Simulation summary

[PBE] HfS₈TiZr₂ (P4̄m2): calculated minimum direct energy gap = 0.359 eV
[r2SCAN] CuRuRhNiAl4 (Pmm2): near-Fermi-level density of states (DOS, window half-width ≈ 0.2 eV) = 0.430 states/eV per atom